Simulation summary

We ran r²SCAN on Ta$_{2}$As$_{3}$ (tantalum arsenide) (space group C2/m) and found that its atomic volume is 17.6 Å^3/atom.
We ran r²SCAN+rVV10 on Bi2CrS4 (space group P-1) and found that its atomic volume is 22.2 Å^3/atom.
We ran PBE0 on Cs$_{2}$LaF$_{5}$ (cesium lanthanum fluoride) (space group Pnma) and found that its atomic volume is 25.3 Å^3/atom.
When ZnTa$_{2}$O$_{5}$ (zinc tantalum oxide) (space group Amm2) is calculated with r²SCAN, the atomic volume is 13.9 Å^3/atom.